Q: What does r²SCAN+rVV10 give for the reaction [C6H5S]* + Ru(tmm)(CO)3 → [C6H5S]Ru(tmm)(CO)2* + CO (Ru(tmm)(CO)3 = tricarbonyl(trimethylenemethane)ruthenium) at a full inhibitor layer of benzenethiol (bound by PhSH → C6H5S* + ½ H2; 2.8 per nm²), less one molecule per cell, on pristine TiN(100) (A = 1.78 nm² per cell) (remark: not checked against measurements; an unconfirmed saddle)?
A: The ΔETS (vs. separated reactants) is 0.65 eV.